Formula & Symmetry & Functional & Remark & Energy of the lowest plasmon for the best-conducting or the mean polarisation [eV] \\
\hline
MgPtGe & F-43m & r²SCAN, for the best-conducting or the mean polarisation & above a zero of ε1 at 2.92 eV that is too damped to count & 16.47 \\